Simulation summary

With r2SCAN+U, we obtain for the (100) surface of GeMoO4 (space group Cmmm) an E_vac − E_VBM of 6.0 eV.
With DFT-r2SCAN, we obtain for the (100) surface of NH4CuF3 (space group I4/mcm) an E_vac − E_VBM of 6.8 eV.